Simulation summary

HSE run on CuMg2InS4 (Pmn21) finished: computed E_g = 2.4 eV
r²SCAN run on Co₅Ru₁₁ (P4/mmm) finished: magnetic moment = 1.5 μB/atom
r²SCAN run on TlCaBr₃ (thallium calcium bromide) (Cmcm) finished: density ρ = 4.91 g/cc, decomposition energy (negative if stable) = -13 meV atom⁻¹, cohesive energy E_c = 3.43 eV atom⁻¹
r²SCAN run on BaPd5 (P6/mmm), (30-31) surface finished: work function φ = 3.8 eV